{"compound": "VNbCN", "space_group": "R-3m", "method": "r2SCAN", "ΔH_f [eV/atom]": -0.88}
{"compound": "Cu2GaAlO2Se2", "space_group": "C2", "method": "MACE-MPA-0 (machine-learned potential)", "ΔH_f [eV/atom]": -1.01}
{"compound": "AuBiO2", "space_group": "C2/m", "method": "r2SCAN+D4", "ΔH_f [eV/atom]": -0.80}
{"compound": "Ta4CuNi2", "space_group": "Cmmm", "method": "SevenNet-l3i5 (machine-learned potential)", "ΔH_f [eV/atom]": -0.14}
{"compound": "Ti2RhAl8", "space_group": "P4/mmm", "method": "SCAN", "remark": "doubtful: it includes the strain energy of another functional's geometry", "ΔH_f [eV/atom]": -0.55}
{"compound": "Cd2HgSe2Te", "space_group": "Cm", "method": "PBEsol", "ΔH_f [eV/atom]": -0.39}
{"compound": "ordered PdGe0.2Si0.8", "space_group": "P4/mmm", "method": "r2SCAN+rVV10+SOC", "remark": "doubtful: it includes the strain energy of another functional's geometry", "ΔH_f [eV/atom]": -0.22}
{"compound": "Ca2AuN", "space_group": "R-3m", "method": "PBEsol", "ΔH_f [eV/atom]": -0.80}
{"compound": "ordered Sc0.5In0.25Al0.25N", "space_group": "Pm", "method": "LDA", "remark": "doubtful: it includes the strain energy of another functional's geometry", "ΔH_f [eV/atom]": -1.42}
{"compound": "Sc5FeTe6", "space_group": "P-31m", "method": "rev-vdW-DF2", "remark": "doubtful: it includes the strain energy of another functional's geometry", "ΔH_f [eV/atom]": -0.99}
{"compound": "KCo2P2", "space_group": "I4/mmm", "method": "r2SCAN", "ΔH_f [eV/atom]": -0.60}
{"compound": "La2Au3Zn", "space_group": "Pmm2", "method": "HSE06", "remark": "doubtful: it includes the strain energy of another functional's geometry", "ΔH_f [eV/atom]": -0.78}
{"compound": "scheelite lutetium orthoniobate", "space_group": "I4_1/a", "method": "PBEsol", "remark": "doubtful: two programs disagree under PBEsol", "ΔH_f [eV/atom]": -3.24}
{"compound": "Ta2W2Ir", "space_group": "I4/mmm", "method": "PET-OMat-S (machine-learned potential)", "ΔH_f [eV/atom]": -0.24}
{"compound": "HfIrCuIn", "space_group": "F-43m", "method": "PET-OMAD-S (machine-learned potential)", "ΔH_f [eV/atom]": -0.42}
{"compound": "ordered Cd0.2Zn0.8Se0.2Te0.8", "space_group": "Imm2", "method": "MACE-MPA-0 (machine-learned potential)", "ΔH_f [eV/atom]": -0.53}